Simulation summary

| Crystal | Space group | System | Method | Remark | Electron work function [eV] |
|---|---|---|---|---|---|
| AgCo2NiF8 | No. 65 | (100) surface plane, 9.9 Å thick film | r2SCAN+rVV10 | not the ground state | 6.5 |